Crystal; Space group; Theory; Result
monoclinic AlPt2Sr2; C2/c, monoclinic; r2SCAN; resistivity times mean free path along worst axis 68.5 ×10⁻¹⁶ Ω m²
Ca8Fe5Al3O20; P1; r2SCAN+U shifted to the HSE06 gap; "onset of direct absorption at 1 per μm 4.08 eV; calculated onset above band gap 0.48 eV; onset of direct absorption at 10 per μm 4.46 eV; direct absorption at 589 nm 0.00 per μm; efficiency of an ideal solar cell 0.5 μm thick by direct absorption 0.1 %"
tetragonal Sn2Ag2La; P4/nmm, tetragonal; r2SCAN; "nearest neighbours (Ag–Sn) 2.65 Å; nearest neighbours (La–Sn) 3.48 Å"
monoclinic GdO2H2I; P21/m, monoclinic; r2SCAN+rVV10; "quadrupole coupling size (I) 277 MHz; highest NQR line (I) 79.9 MHz"
monoclinic AuPtPd; C2/m, monoclinic; r2SCAN; resistivity times mean free path along worst axis 15.9 ×10⁻¹⁶ Ω m²
hexagonal scandium(II) oxide; P63/m, hexagonal; r2SCAN; "electrons per atom (filled shells, Sc 3d) 1.5; band centre from the Fermi level (filled shells, Sc 3d) -4.13 eV; electrons per atom (filled shells, O 2p) 5.0; band centre from the Fermi level (filled shells, O 2p) -6.60 eV"
monoclinic LaC; C2/m, monoclinic; r2SCAN+rVV10; "field gradient Vzz (La) -11.0 ×10²¹ V/m²; field gradient's asymmetry (La) 0.99; quadrupole coupling size (La) 54.9 MHz; highest NQR line (La) 10.5 MHz; field gradient Vzz (C) -4.13 ×10²¹ V/m²; field gradient's asymmetry (C) 0.10"
cubic BiAuSrBa; F-43m, cubic; r2SCAN+rVV10 shifted to the HSE06 gap; "direct absorption at 589 nm 33 per μm; efficiency of an ideal solar cell 0.5 μm thick by direct absorption 16.1 %"
MgNb2B6; P6/mmm; r2SCAN; formation energy -0.63 eV per atom
hexagonal Zn4Ti3; P63/m, hexagonal; r2SCAN; "magnetisation 0.11 T; spin polarisation at Fermi level -15 %"
tetragonal La2Au4Ge3Bi; P-4m2, tetragonal; r2SCAN; "colour CIELAB (L*) 79; colour CIELAB (a*) 1; colour CIELAB (b*) 1; colour CIELAB (C*) 1"
hexagonal Nb4CP2; P-62m, hexagonal; r2SCAN; "reflectance (450 nm) 51 %; reflectance (550 nm) 54 %; reflectance (633 nm) 55 %; reflectance (650 nm) 55 %"